Calculated properties

Formula  Symmetry  Functional  Result
Cs3La2US6  #12  r2SCAN+rVV10  hole mass (at 4° from a) 17 m_e; hole mass (along b) 41 m_e
Tl3AgNp2S6  #12  r2SCAN+rVV10 shifted to the HSE06 gap  refractive index at 589 nm (at 10° from c) 3.11; refractive index at 589 nm (at 7° from b) 3.19; refractive index at 589 nm (nearly perpendicular to the bc plane) 3.21
Au2In2Ga  #11  r2SCAN  unscreened plasma energy of free electrons 6.51 eV; least unscreened plasma energy over polarisations 5.28 eV; lowest plasmon 10.15 eV; plasmonic quality −ε1/ε2 at 633 nm 0.70; sunlight absorbed by an opaque piece 24 %; daylight through a 10 nm film 19 %
YNi2Al  #51  r2SCAN  volume 16.2 Å³ per atom